B1 C2 Sr1 (P21/c); r2SCAN+rVV10; bulk modulus: 99 GPa
NiAs-type RhBi (P63/mmc), (10-11) surface plane; DFT (r2SCAN); surface energy: 0.78 J/m2
Co1 Cs4 Cu4 F24 Mg1 Sc1 (P2/m); r2SCAN+U; bulk modulus: 41 GPa
Mg3 O2 S1 (C2/m); r2SCAN+rVV10; density: 2.69 g/cm³; cohesive energy: 4.86 eV/atom